Calculated properties

- Rb2Cu2ZrTe4 (C222): r²SCAN+rVV10 shifted to the HSE06 gap n(0) 2.61, high-frequency dielectric constant ε∞ 6.79, index of refraction n for 589 nm light 3.02, static electronic birefringence 0.130, Δn(589 nm) 0.243, direct absorption edge (α = 1 μm⁻¹) 2.29 eV